Calculated properties

Crystal	System	Theory	Remark	Result
gas-phase dissociation [(ZnF2)2]⁺ (rearranged) → ZnF2⁺ + ZnF2	-	ωB97M-V//ωB97X-D3(BJ)	not checked against measurements	0 K dissociation energy 2.27 eV
amorphous 3:1:2 indium-gallium-zinc oxide	O atom (bonded to 1 In, 1 Ga and 1 Zn at 1.84 to 2.13 Å), quenched sample no. 2, free of defects	LAK on r2SCAN geometries	such values missed their lab check; a learned potential made the glass; the sign means little, as η is near 1	¹⁷O NMR quadrupolar coupling parameter C_Q -4.80 MHz
interstitial H near the interface of h-BN on monolayer MoS2	0.5 Å into the h-BN from interface 1, bonded to 1 N at charge +1, bonded to 1 S at charge -1, Fermi level at the VBM of monolayer MoS2, against H2 molecules	r2SCAN+rVV10	one site in one model; not converged with the cell's size; not checked against measurements	E_f (q = +1) -0.38 eV
amorphous 2:1:3 indium-gallium-zinc oxide	In atom (bonded to 5 O; 3.25 Å from the defect) at an O vacancy holding one H (charge +1; as H on metal; the missing O was bonded to 1 In, 2 Ga and 1 Zn; nearest metals Ga at 1.8 Å, Zn at 2.0 Å, Ga at 2.3 Å, In at 2.6 Å and In at 3.3 Å)	LAK on r2SCAN geometries	such values missed their lab check, which had only other elements; a learned potential made the glass	C_Q (e²qQ/h) of ¹¹⁵In -194 MHz
the gas-phase dissociative electron attachment e⁻ + Ir(OMe)3 → Ir(OMe)2 + OCH3⁻	-	PBE0-D3(BJ)//ωB97X-D3(BJ)	not checked against measurements; a ground state's spin is unsure	0 K thermochemical threshold energy 1.32 eV
amorphous 1:4:1 indium-gallium-zinc oxide	O atom (bonded to 1 In and 2 Ga; 2.89 Å from the defect) at interstitial H (charge -1; as H on metal; nearest metals Ga at 1.6 Å, Ga at 2.2 Å, Ga at 3.2 Å, Ga at 3.3 Å and In at 3.4 Å)	DFT (r2SCAN)	such values missed their lab check; a learned potential made the glass; usually not the lowest form at this charge; includes a lasting rearrangement of the glass	¹⁷O NMR quadrupolar coupling parameter C_Q 4.99 MHz; quadrupolar asymmetry parameter ηQ 0.50
gas-phase reaction [Cd(NMe2)2]2 → 2 Cd(NMe2)2	-	r2SCAN-D4//PBE0-D3(BJ)	not checked against measurements	dissociation enthalpy at 298 K 128.4 kJ mol⁻¹
bare W(100)	one impact of a neutral 8 eV He atom, incident along the normal, on a line that passes 0.81 Å from W at the top and 1.67 Å from W 1.5 Å below the top, slab at 0 K, depths below the host's highest atom, negative above it	r2SCAN molecular dynamics	one trajectory, not a mean	depth of the projectile at t = 0.7 fs -3.42 Å; depth of the projectile at t = 4 fs -2.77 Å; depth of the projectile at t = 7.3 fs -2.12 Å; depth of the projectile at t = 10.7 fs -1.47 Å; depth of the projectile at t = 14.6 fs -0.94 Å; depth of the projectile at t = 15.3 fs -0.91 Å
amorphous In-Ga oxide (In:Ga = 1:1)	O atom (bonded to 1 In and 2 Ga; 3.75 Å from the defect) at an O vacancy holding two H (charge +2; as one H on metal and a hydroxyl; the missing O was bonded to 2 In and 1 Ga; nearest metals Ga at 1.9 Å, In at 2.3 Å, In at 2.3 Å, Ga at 3.6 Å and In at 3.7 Å)	DFT (r2SCAN)	not checked against measurements; a learned potential made the glass; without the cell's charged background, about 0.2 eV higher per unit of positive charge; with the core hole its sign may differ	ΔEB(O 1s, initial state) with respect to the pristine-film O average -0.50 eV; initial-state contribution to the O 1s binding energy shift, referenced to the same atom with no defect present -0.06 eV
gaseous W(C6H6)(CO)2	name: (benzene)dicarbonyltungsten	ωB97M-V//ωB97X-D3(BJ)	-	C 2p weight in the excess-electron MO of the relaxed anion 41 %; W 5d weight in the excess-electron MO of the relaxed anion 35 %; O 2p weight in the excess-electron MO of the relaxed anion 19 %; fraction of the excess-electron orbital not spanned by the occupied free-atom shells at the anion equilibrium geometry 4 %; RMS orbital radius of the additional electron in the relaxed negative ion 2.0 Å
c-boron nitride	Si_N, -1 charge state, excluding phonon scattering by free carriers	PBEsol (partly with r2SCAN force constants) + T-matrix and Boltzmann transport	the same calculation in r2SCAN missed its lab check on dopants that give free carriers; the defect's scattering is probably a little low	threshold defect concentration (10% decrease in lattice thermal conductivity κ_lat, 300 K) 7.4e+18 per cm³; threshold defect concentration (50% decrease in lattice thermal conductivity κ_lat, 300 K) 1.5e+20 per cm³
second intermediate in the aqueous oxidation of the Si-Ge bond of SiH(GeH3)(OH)-GeH3 (a cluster model of SiGe) by H2O2	3 further explicit waters, etchant at 1 mol/L, multistep oxidation; at this point: adduct	B3LYP-D4/C-PCM	-	Si–Ge distance to the leaving group 2.394 Å